DFT results

Task: estimate the DFT-r2SCAN result for interstitial palladium (Pd_i) diffusion in anatase TiO2 (space group I4_1/amd, No. 141) (path: the lowest for long-range travel, charge +2) (remark: not checked against measurements).
Answer: diffusion barrier at -1.5% volume change under isotropic (hydrostatic) strain 1.443 eV, diffusion barrier at +1.5% volume change under isotropic (hydrostatic) strain 1.315 eV, migration energy at -2% biaxial strain in the (001) plane 1.330 eV, migration energy at +2% biaxial strain in the (001) plane 1.369 eV, activation energy for migration in the most favorable orientation, uniaxially stressed along [100] to -1% strain 1.296 eV and activation energy for migration in the most favorable orientation, uniaxially stressed along [100] to +1% strain 1.307 eV